P on Si's site near the interface of HfO2/SiO2 on Si(001), 7.2 Å into the Si from interface 1, the upper (001) face of Si against SiO2 | HISS (remark: one site in one model; shallow levels aren't counted) | stable charge across the gap of Si 1 e
Si2N2O on Si(001), Si dangling bond (backed by three Si, a centre of the Pb family) with added OH near the interface, 0.9 Å into the Si from interface 1 | HISS (remark: one site in one model; shallow levels aren't counted; a lower structure may be missing; its depth differs with its charge) | stable charge across the gap of Si 0.00 e